Computed values

r²SCAN run on LiMoO₆P (space group P1, No. 1) finished: heat of formation = -2.20 eV atom⁻¹
r2SCAN+rVV10 run on PbLu₄C₂Sb (space group Pmma, No. 51) finished: heat of formation = -0.79 eV atom⁻¹
r²SCAN run on SrPd3In2 (space group P6mm) finished: heat of formation = -0.72 eV atom⁻¹
r²SCAN run on Al₄Mo₂Y (space group I4/mmm, No. 139) finished: heat of formation = -0.42 eV atom⁻¹